AgAl$_3$ (space group Pmmm, no. 47), keeping the NiAl$_3$ lattice by hybrid DFT (HSE06) -> average DOS within approximately ±0.2 eV of the Fermi level 0.251 states/eV per atom, Fermi-surface average of v$_F$ 13.74 10⁵ m/s
Ge2SSe3 (space group Cm) by HSE06+D3(BJ) -> calculated lowest direct band-gap energy E$_{dir}$ 2.258 eV
KMnSe$_2$ (space group I-4m2, no. 119) by DFT (r2SCAN) -> ΔE$_f$ -0.99 eV per atom
YScP$_2$ (space group R-3m, no. 166) by DFT (r2SCAN) -> second-order elastic constant C$_{33}$ 167.4 GPa, second-order elastic constant C$_{44}$ 77.01 GPa, Poisson's ratio (Voigt–Reuss–Hill average) 0.219, polycrystalline longitudinal elastic wave velocity v$_l$ 6.857 km/s, S-wave velocity of the polycrystalline material 4.113 km/s, Θ$_D$ (elastic) 492.1 K
orthorhombic YMn2Sn2 (space group Fmmm) by DFT (r2SCAN) -> net magnetic moment μ 1.56 Bohr magnetons per atom
In2PbBr6 (space group R3) by vdW-DF-C09 -> ΔE$_f$ -1.30 eV per atom
SrAg$_2$Y (space group Fm-3m, no. 225), keeping the SrMg$_2$Y lattice by rMS-RPBEl -> calculated band gap E$_g$ 0.00 eV
CsRbAs$_2$F$_8$ (space group C2, no. 5) by DFT (r2SCAN) -> average volume per atom 20.0 A^3/atom